Computed values

Compound  Space group  Case  Theory  Result
ordered Ta0.5Nb0.5MoS4  Pmm2  neutral tantalum antisite on the molybdenum site (Ta_Mo) (site 2 of 2), 24-atom supercell  HSE12  density of electronic states g(E) within roughly 0.4 eV on either side of the Fermi level 0.341 states/eV per atom
FeNb3Zr2  R-3m  scandium substitutional on niobium (Sc_Nb), 16.7% Sc-doped  TASK  density of electronic states g(E) within roughly 0.4 eV on either side of the Fermi level 0.805 states/eV per atom
FeCoPd2P2  P-4m2  Cl substituting for P, 1 in 8  PBEsol  density of electronic states g(E) within roughly 0.4 eV on either side of the Fermi level 0.497 states/eV per atom
β-Mn-type Al2Mo3C  -  phosphorus substitutional on carbon (P_C), 1 of 4 replaced  r²SCAN  density of electronic states g(E) within roughly 0.4 eV on either side of the Fermi level 0.636 states/eV per atom
Ga3AgPt4Ca2  P-4m2  -  r²SCAN  density of electronic states g(E) within roughly 0.4 eV on either side of the Fermi level 0.344 states/eV per atom
ZnPd2PtSc4  R-3m  tantalum substitutional on scandium (Ta_Sc) (14-fold site), 1 of 16 replaced  r²SCAN+SOC  density of electronic states g(E) within roughly 0.4 eV on either side of the Fermi level 0.674 states/eV per atom
Sn2NiCu3Ag2  Pmm2  neutral nickel antisite on the copper site (Ni_Cu) (next to 4 Ag, 4 Cu and 4 Sn), 32-atom supercell  r²SCAN+rVV10  density of electronic states g(E) within roughly 0.4 eV on either side of the Fermi level 0.360 states/eV per atom
PtRhRu2  P4mm  neutral platinum antisite on the rhodium site (Pt_Rh), 32-atom supercell  PBEsol  density of electronic states g(E) within roughly 0.4 eV on either side of the Fermi level 1.033 states/eV per atom
NiHfSi2  P4/nmm  zinc substitutional on nickel (Zn_Ni), 1 of 8 replaced  HSE06  density of electronic states g(E) within roughly 0.4 eV on either side of the Fermi level 0.411 states/eV per atom
CuIrB  Fdd2  neutral vacant copper site (Va_Cu), 24-atom supercell  PBEsol  density of electronic states g(E) within roughly 0.4 eV on either side of the Fermi level 0.248 states/eV per atom
InPtV6  Pm-3  neutral vacant indium site (Va_In), 32-atom supercell  HSE06  density of electronic states g(E) within roughly 0.4 eV on either side of the Fermi level 0.810 states/eV per atom
Mn4YSi2  Cmmm  -  SCAN  density of electronic states g(E) within roughly 0.4 eV on either side of the Fermi level 0.618 states/eV per atom
TiZrGe  I4/mmm  tungsten substitutional on titanium (W_Ti), 1 of 10 replaced  HSE06  density of electronic states g(E) within roughly 0.4 eV on either side of the Fermi level 0.635 states/eV per atom
TaSe2  P-6m2  V substituting for Ta (site 1 of 3), 1 in 12  rVV10  density of electronic states g(E) within roughly 0.4 eV on either side of the Fermi level 0.626 states/eV per atom; spin polarization near the Fermi level -2.31 %; total spin magnetic moment of the cell 3.633 Bohr magnetons; max. atomic spin moment ms 1.455 Bohr magnetons
Nb2TaGe2  P4/mbm  aluminum substitutional on germanium (Al_Ge), 1 of 12 replaced  r²SCAN+SOC  density of electronic states g(E) within roughly 0.4 eV on either side of the Fermi level 0.482 states/eV per atom
ordered Fe6GaSi0.5Ge0.5  I4/mmm  -  r²SCAN  density of electronic states g(E) within roughly 0.4 eV on either side of the Fermi level 0.740 states/eV per atom; spin polarization near the Fermi level -46.52 %; max. atomic spin moment ms 2.569 Bohr magnetons